Computed values

Crystal	Symmetry	System	Method	Mass per unit volume [g cm⁻³]	Cohesion energy [eV per atom]	Density of states at the Fermi energy [per eV per atom]
CaOs$_4$B$_4$	P4$_2$/n	NM calculation	PBE	12.21	6.99	0.89